Computed values

Compound  Space group  System  Method  Remark  Result
Pr3Pt2  R-3  -  r²SCAN  -  ρ_calc 9.97 g/cm³; decomposition energy ΔE_d (compound minus competing phases) 8 meV per atom; N(E_F) 0.89 per eV per atom
tetragonal Zr₂AlGeBi₂  P4̄m2, no. 115  -  r²SCAN  -  mean atomic volume 23 A^3/atom
tetragonal CsCdPO₄  I4̄, no. 82  -  r²SCAN+rVV10  -  total magnetic moment per atom 0.0 Bohr magnetons per atom
B2 HfOs (100) surface  -  -  GGA-PBE  -  work function φ 3.5 eV
48-nm-thick silicon film containing 7×10²⁰ phosphorus atoms/cm³ on a wafer with 1×10¹⁷ indium atoms/cm³ after heat treatment at 1250 °C for 0.001 seconds  -  -  VASP (LDA)  -  extent of dopant drive-in 6.71 nm; sheet resistance 96.8 Ω/sq; abruptness at the junction 0.637 nm/decade; active surface doping concentration 43.1 10¹⁹ cm⁻³
RuGa (B2) at Ga richness 0.8  -  -  VASP (PBEsol)  -  fractional area of exposed {100} planes 89.1 %; area fraction of the dominant facets 89.1 %; work function spread 97 meV; average of the surface stress -1.52 N/m
tetragonal La₂ON  I4₁/amd, no. 141  -  r²SCAN  -  ρ_calc 7.18 g/cm³; decomposition energy ΔE_d (compound minus competing phases) -70 meV per atom; cohesive energy 6.24 eV atom⁻¹; N(E_F) 0.30 per eV per atom
Ge_(1−x)Si_x (x = 50%) doped with 10^19.6 cm⁻³ Ga and grown at 900 °C  -  -  Ours   (r²SCAN)  -  log₁₀(p/cm⁻³) 19.60; supersaturation expressed as a chemical potential difference -0.519 eV
tetragonal Ti₂CuCd (001) surface  P4mm, no. 99  -  RPBE  on the Cu side of (001), nearest to Cu  DFT-RPBE H₂ dissociation barrier starting from the gas-phase molecule 0.65 eV; RPBE energy of the H₂ dissociation transition state relative to the gas-phase molecule and clean surface 0.65 eV; RPBE energy of H₂ fragments coadsorbed on neighboring sites -0.38 eV
monoclinic CaNpO₄  C2/m, no. 12  -  r²SCAN  -  ΔH_f -3.2 eV atom⁻¹
GaAs, doped with 10^19.1 cm⁻³ Cd, grown at 475 °C with anion share 0.7  -  -  Ours   (r²SCAN)  an upper limit  log10 of the compensating charge concentration in cm⁻³ 12
LaNiC2  Amm2  (111) surface, no spin  r²SCAN  -  surface energy γ 1.2 J/m²